DFT results

DFT-HSE06 run on W26S53 (space group Pm) finished: calculated band gap = 1.36 eV
DFT-r2SCAN run on monoclinic MnGa2Si3 (space group P2, No. 3) finished: largest local moment = 1.79 Bohr magnetons, magnetization = 0.03 T, absolute DOS spin polarization at EF = 5 %
the RPA on formation and cohesion (on r2SCAN's orbitals) run on tetragonal LaY2H6 (space group I4/mmm, No. 139) finished: E_f (RPA) = -0.73 eV per atom
DFT-r2SCAN run on orthorhombic CoAgGe (space group Pnma, No. 62) finished: formation energy = 0.16 eV per atom
DFT-r2SCAN run on orthorhombic Y3Fe2Si4 (space group Amm2, No. 38) (remark: the magnetic order is undecided) finished: largest local moment = 2.67 Bohr magnetons, magnetization = 0.32 T, absolute DOS spin polarization at EF = 8 %, energy gain of the FM state over the most stable alternative spin configuration = 1 meV per magnetic atom
DFT-HSE06 run on orthorhombic CaSc2O4 (space group Pmmn, No. 59) finished: calculated band gap = 5.34 eV
DFT-r2SCAN run on triclinic SrAuSnF7 (space group P-1, No. 2) finished: formation energy = -2.74 eV per atom
DFT-r2SCAN run on rhombohedral La2O3 (space group R32, No. 155) finished: formation energy = -3.52 eV per atom; vs experimental value: La2O3 (α): formation enthalpy -1793.3 kJ/mol (298 K)